Computed values

Within PET-OMAD-S (machine-learned potential), lithium incorporated on the ruthenium sublattice in CsCl-type RuSi (1 in 16) is found to have an energy of substitution of 1.50 eV.
Rb₂CoI₄ [P2₁/m] was studied in WC, where its largest local spin magnetic moment μ_spin equals 2.327 μ_B.
Within LDA, a (101̄0) slab of BaNi₂Ge [P6₃/mmc] (7.1 Å film) is found to have an electron work function of 2.30 eV.
A neutral C vacancy in ZrTa2AlC2 [P63/mmc] (48-atom cell, from the pure elements) was studied in HSE06 (remark: doubtful: it includes the strain energy of another functional's geometry), where its ΔE_f equals 2.35 eV.
Within r²SCAN, the (010) surface of ScHfGe4 [Amm2] (5.7 Å film) (remark: doubtful: the cells may differ in a second way, such as a distortion that only some of them made, so their differences needn't come from the stated change) is found to have a vertical distance between the film's topmost and bottommost nuclei of 4.136 Å.
A neutral fluorine monovacancy (6-fold site) in CsCuF₃ [I4/mcm] (30-atom cell) was studied in r²SCAN, where its mean outward displacement of first-shell atoms from the defect site equals 0.097 Å and its max. displacement of host atoms equals 0.130 Å.
A (112̄0) slab of InAl₄As₄Sb [R3m] (4.1 Å film) was studied in HSE06, where its calculated direct gap E_g,dir equals 2.573 eV.
Arsenic incorporated on the selenium sublattice (next to 3 W) in W₃ReSe₄Te₄ [Imm2] (12.5% As) was studied in optB88-vdW, where its near-Fermi-level density of states (DOS, window half-width ≈ 0.4 eV) equals 0.378 states/eV per atom.
Iodine incorporated on the tellurium sublattice (site 1 of 2) in Sn₅Te₆ [C2/m] (1 in 18) was studied in r²SCAN, where its near-Fermi-level density of states (DOS, window half-width ≈ 0.4 eV) equals 0.444 states/eV per atom.
A (001) slab of Ba₃AuAg₃ [C2/m] (15.9 Å film) was studied in r2SCAN+SOC (remark: doubtful: it includes the strain energy of another functional's geometry), where its γ_surf equals 0.48 J m⁻².
Within PBEsol, a (101̄1) slab of Mn₃Ge [P6₃/mmc] (12.0 Å film) (remark: doubtful) is found to have a calculated bandgap energy of 0.00 eV. As measured, bulk Mn3Ge (phase not stated) has a band gap of 0 eV (a metal, no gap).
The (100) surface of TiRhPtZn [I-4m2] (4.0 Å film) was studied in HSE06, where its near-Fermi-level density of states (DOS, window half-width ≈ 0.2 eV) equals 0.521 states/eV per atom.
Cu₂ZnGeTeSe₃ [P1] was studied in PET-MAD-S 1.6 (machine-learned potential), where its isotropic shear modulus μ (Hill approximation) equals 25.89 GPa, its Hill Young's modulus E_H equals 67.75 GPa, its maximum zone-centre phonon frequency ω_max of the modelled cell equals 234.1 cm⁻¹, its ΔH_mix relative to Cu₂ZnGeTe₄ (I4̄) and Cu₂ZnGeSe₄ (I4̄) equals 10.97 meV per atom, its Poisson's ratio ν_H in the Hill approximation equals 0.308 and its longitudinal wave velocity of the polycrystalline aggregate equals 4.066 km/s.
Within HSE06, titanium incorporated on the niobium sublattice (site 1 of 2) in Nb₃Ni₅Sb₅ [P1] (1 in 6) is found to have a calculated width of the largest electronic gap close to E_F of 0.615 eV and a calculated ε(lowest unoccupied) − ε(highest occupied) of 0.000 eV.
Within LDA, kesterite-type Cu₂ZnSnS₄ is found to have a calculated width of the largest electronic gap close to E_F of 0.305 eV and a calculated ε(lowest unoccupied) − ε(highest occupied) of 0.305 eV.
A (100) slab of FeIrPt₆ [I4/mmm] (5.8 Å film) was studied in PBEsol, where its near-Fermi-level density of states (DOS, window half-width ≈ 0.2 eV) equals 1.370 states/eV per atom, its spin polarisation near the Fermi level equals 11.35 % and its largest local spin magnetic moment μ_spin equals 3.280 μ_B.